the gas-phase ligand exchange Sc(C2H5)2Br + Zn(C2H5)2 → Sc(C2H5)3 + Zn(C2H5)Br; CCSD(T)//ωB97X-D3(BJ) (remark: not checked against measurements); enthalpy change from reactants to products at 298 K 72.9 kJ/mol
amorphous InGaZnO_x (In/Ga/Zn molar ratio 3/2/1), In atom (with a share of the trapped electrons; neighbours O at 2.17, 2.18, 2.18 and 2.33 Å; nearest metal Ga at 2.68 Å; 1.81 Å from the defect) at an O vacancy (charge 0; the missing O was bonded to 1 In, 2 Ga and 1 Zn; nearest metals Ga at 1.8 Å, In at 1.8 Å, Zn at 2.5 Å, Ga at 2.5 Å and Ga at 3.5 Å); LAK ΔSCF on r2SCAN geometries (remark: not checked against measurements; a learned potential made the glass); core-electron binding energy shift ΔCEBE of In 3d from the In mean in the defect-free film -0.06 eV
c(4×4)β reconstruction of clean GaAs(001), neutral Si atom on As's site, surface cell area 1.28 nm²; r2SCAN+rVV10; average silicon–host bond length in the first atomic layer of the surface 2.41 Å; mean length of the Si atom's bonds to the host (in the second atomic layer (a fourfold site next to two anions)) 2.42 Å; mean length of the Si atom's bonds to the host (in the second atomic layer (a threefold site next to one anion)) 2.39 Å; d̄_Si-host, fourth atomic layer 2.39 Å; average bond length between a Si atom in the sixth atomic layer and its host neighbors 2.38 Å; mean length of the Si atom's bonds to the host (in the eighth atomic layer) 2.38 Å
α-quartz GeO2, defect pair of Ge-site Si and Ge-site Al (SiGe–AlGe), charge -1, C1 symmetry, local vibrational mode: the 2nd highest of 11, mostly of atoms other than the defect's Si and Al; HSE06 at r2SCAN's lattice (remark: its lab check passed, but had no case like this; may lie within the host's longitudinal optical band); vibrational frequency in the harmonic approximation 1030 cm⁻¹
isolated Al atom on a single MoTe2 layer, before reaction with the surface; rev-vdW-DF2 (remark: the same calculation in r2SCAN+rVV10 missed its lab check); energy gain on adsorption of an isolated atom, E(slab) + E(free atom) − E(adatom/slab) 1.33 eV
amorphous Ga-Zn-O with Ga:Zn = 1:2, Ga atom (neighbours O at 1.82, 1.88 and 1.88 Å; H at 1.59 Å; nearest metal Zn at 2.82 Å; 1.59 Å from the defect) at interstitial H (charge -1; as H on metal; nearest metals Ga at 1.6 Å, Zn at 1.7 Å, Zn at 2.8 Å, Ga at 3.1 Å and Zn at 3.4 Å); LAK ΔSCF on r2SCAN geometries (remark: not checked against measurements; a learned potential made the glass; usually not the lowest form at this charge; includes a lasting rearrangement of the glass; without the cell's charged background, about 0.2 eV higher per unit of positive charge); core-electron binding energy shift ΔCEBE of Ga 2p from the Ga mean in the defect-free film -0.07 eV
Si-O bond breaking by H3PO4(aq) plus H3O⁺(aq) in SiO2 modeled as a Si(OH)3-OSi(OH)3 cluster, explicit solvation by 3 extra waters, 1 molar etchant in preassociated form, associative channel; ωB97M-V/SMD//B3LYP-D4 (remark: this method missed its lab check); gas-phase electronic component of the free-energy barrier at 25 °C -29.2 kJ/mol; continuum solvation contribution to the Gibbs energy of activation at 25 °C 23.4 kJ/mol; ZPE correction to the activation free energy at 25 °C 11.7 kJ/mol; thermal enthalpy component of the free energy barrier at 25 °C -7.6 kJ/mol
zinc blende GaAs (F-43m, #216), defect pair of Ga-site Zn and As-site Si (ZnGa–SiAs), charge -1, spin 1/2, about C3v symmetry, nucleus: Ga with 4 As at 2.45 to 2.46 Å, 6.18 Å from the atom with the most spin, mean of 3 alike; r2SCAN on HSE06 geometries; Voronoi atomic spin population ρ 0.016 electrons
Al in place of one W atom 1.5 Å below the W(100) surface; rev-vdW-DF2 (remark: this method missed its lab check on pure metals); substitutional formation energy E_form (Al supplied by solid aluminum, W removed to solid tungsten) 0.41 eV; E_segr from a like site at 4.6 Å depth to this site (negative if exothermic) -0.08 eV
Cl on the N sublattice in amorphous HfO2/amorphous SiO2 between TiN(001) electrodes with 1.7 excess O per square nanometre, in the electrode's outer plane at interface 1 (with the amorphous HfO2), at a site bonded to 5 Ti, 8.6×10¹³ per cm²; DFT-HSE06 (remark: one site in one model; not checked against measurements); E_f at the electrode's EF (Cl2 and N2 molecule references) 1.91 eV
anatase TiO2, O-site N (NO), spin-polarized, total moment 0 μB at charge state +5 and 1 μB at charge state +4; DD-r2SCAN + one-dimensional multiphonon theory with HSE06 coupling (remark: it has rearranged away from the named sites; one charge is never the lowest (negative U); the host also self-traps holes; such values missed their lab check badly, and real capture can be far faster); hole capture cross section by direct multiphonon emission at room temperature for the defect in charge state +4 4.2e-20 cm²
4H-SiC (P6_3mc, #186), defect pair of Si-site Ti and C-site N (TiSi–NC), 4H polytype, charge 0, spin 1/2, on the hexagonal site of C and the quasi-cubic site of Si, about Cs symmetry, nucleus: Si with 4 C at 1.85 to 1.91 Å, 3.22 Å from the atom with the most spin; DFT-HSE06 (remark: the isotropic part lacks core polarization); ²⁹Si principal hyperfine coupling constant (smallest in magnitude) -37.7 MHz; ²⁹Si hyperfine parameter A2 (principal values ordered by magnitude) -37.8 MHz; ²⁹Si principal hyperfine coupling constant of largest magnitude -42.9 MHz
Ru(0001) with one fcc-bound H atom per top-layer Ru atom, N atom (in a molecule with no bond to the surface; bonded to 2 C and Si) of intact adsorbed SiMe3(NEt2), adsorbate coverage of 0.99 per nm²; r2SCAN ΔSCF on r2SCAN+rVV10 geometries (remark: not checked against measurements; at best metastable, as a reacted form is lower); initial-state part of the N 1s shift (relative to N bonded to 2 C and Si in gaseous SiMe3(NEt2), after adding the adsorbate-free surface's work function) 0.78 eV
missing oxygen atom in amorphous Ga-Zn oxide with an Ga-to-Zn atomic ratio of 5:1, Fermi energy at EC, chemical potential set by ½O2; DFT-r2SCAN (remark: a learned potential made the glass; not checked against measurements); formation energy standard deviation among defect sites, charge +2 0.53 eV
Si(100)-(2×1), with one OH and one H on each dimer, and every OH on the same side of the row, N atom (in a molecule with no bond to the surface; bonded to C and N; accepting an H bond from O) of intact adsorbed 1,2,4-triazole, coverage 0.85 per nm²; PBEsol ΔSCF on r2SCAN+rVV10 geometries (remark: the surface is metastable, as it has a lower form); N 1s binding energy (referenced to the vacuum level of the adsorbate-free surface, calibrated to one measured line) 404.75 eV
P63mc GaN containing 1.2×10²¹ cm⁻³ of Zr_Ga substitutional defects (2.78% of Ga sites), non-SOC calculation, ordered array of neutral impurities, host at its undoped r2SCAN lattice constants; TASK on r2SCAN geometries (remark: not checked against measurements); Fermi level position above the CBM 1.286 eV